PET-MAD-S 1.6 (machine-learned potential) predicts that HfO₂ [P4₂/nmc, No. 137] (under biaxial strain of -3.6% in the (100) plane) has a lowest zone-center optical phonon frequency (negative if imaginary) of -98.59 cm^-1.

DFT-PBEsol gives CdZnO2 [P3m1] a lowest zone-center optical phonon frequency (negative if imaginary) of 62.60 cm^-1.

PET-MAD-S 1.6+D3(BJ) (machine-learned potential) predicts that SnZn4S3Se2 [R3m] has a lowest zone-center optical phonon frequency (negative if imaginary) of 20.45 cm^-1.

PBEsol+D3(BJ) predicts that ZnMgSe₂ [P3m1, No. 156] (under biaxial strain of -0.8% in the (0001) plane) has a lowest zone-center optical phonon frequency (negative if imaginary) of 48.84 cm^-1.

PET-MAD-S 1.6+D3(BJ) (machine-learned potential) predicts that 1T-SnSe₂ (ε_[11̄00] = +2%, uniaxial) has a lowest zone-center optical phonon frequency (negative if imaginary) of 115.7 cm^-1.

RPBE gives Li₂O [Pn3̄m, No. 224] a lowest zone-center optical phonon frequency (negative if imaginary) of -31.43 cm^-1.

DFT (LDA) predicts that AlPN₂ [C2/m, No. 12] has a lowest zone-center optical phonon frequency (negative if imaginary) of 135.5 cm^-1.

PET-MAD-S 1.6 (machine-learned potential) gives BAlAsSb [Pmm2, No. 25] a lowest zone-center optical phonon frequency (negative if imaginary) of 114.2 cm^-1.